We ran GGA-PBEsol on SrCa₃O₄ (space group Pm3̄m) (+1% biaxial strain in the (001) plane) (remark: without LO-TO splitting) and found that its highest-frequency Γ mode without LO–TO splitting is 406 cm⁻¹. When Hf₂ZrTa₃Cr₆ (space group Cmmm) is calculated with r2SCAN meta-GGA (remark: without LO-TO splitting), the highest-frequency Γ mode without LO–TO splitting is 248 cm⁻¹.